Computed values

Crystal & Symmetry & Method & Result \\
\hline
monoclinic F2 Ge2 O3 & C2/c & r2SCAN meta-GGA & average volume per atom 10 Å^3/atom \\
orthorhombic B3 Be1 Cs1 O6 & Pna2$_1$ & HSE06 hybrid DFT & theoretical energy gap 7.2 eV \\
hexagonal B8 O3 Sc7 & P$\bar{6}$m2 & r2SCAN meta-GGA & modulus of elasticity in shear 160 GPa; Young's modulus of elasticity 375 GPa \\
trigonal Ce1 N2 O1 Th1 & P3m1 & r2SCAN meta-GGA & modulus of elasticity in shear 56 GPa; Young's modulus of elasticity 147 GPa \\